Computed values

Bi3ZnMn2Sr2 (I4mm) | DFT-r2SCAN | net spin moment 0.91 Bohr magnetons per atom
Sn4VS9Se (P3m1), -1.2% biaxial strain parallel to (0001) | PBE+D3(BJ) | net spin moment 0.07 Bohr magnetons per atom
stannite-type copper cobalt tin selenide, biaxially strained by +2.4% in the (110) plane, cell otherwise fixed | DFT-PBEsol | net spin moment 0.32 Bohr magnetons per atom
BaMn2Bi2 (I4/mmm), on the lattice of BaMn2Sb2 | SCAN | net spin moment 1.65 Bohr magnetons per atom